Computed values

- Sr$_4$Ag$_3$In [Pmm2]: r²SCAN formation energy -0.3 eV/atom
- KTl$_2$YF$_6$ [P2$_1$/c]: r²SCAN formation energy -3.1 eV/atom
- MnPa$_6$Cl$_{15}$ [Fmm2]: r²SCAN+U+rVV10 formation energy -1.8 eV/atom
- MgZrPdAg [F$\bar{4}$3m]: r²SCAN formation energy -0.4 eV/atom
- Ga$_2$GeCl$_8$ [C2/m]: r²SCAN+rVV10 formation energy -1.2 eV/atom
- Cu$_2$ScSe$_3$ [C2/m]: r²SCAN formation energy -0.9 eV/atom
- K$_2$LaBr$_5$ [Pnma]: r²SCAN+rVV10 formation energy -2.2 eV/atom
- Mg$_2$PtSi$_2$ [C2/m]: r²SCAN formation energy -0.5 eV/atom